Calculated properties

a parallel bilayer of GaSe-type AlS sliding from AbbA BccB to AbbA CaaC stacking (sites lettered from the bottom, anions in capitals) was studied in r2SCAN+rVV10 (remark: not checked against measurements), where its change in the electrostatic potential step (vacuum above minus below) equals -22.2 mV, its switchable 2D polarization (half the magnitude of the change in the vertical dipole per area) equals 0.098 pC/m, its interlayer binding energy equals 14.58 meV/Å², its sliding barrier equals 11.37 meV per unit cell, its sliding barrier per area equals 1.038 meV/Å² and its peak interlayer shear stress equals 254 MPa.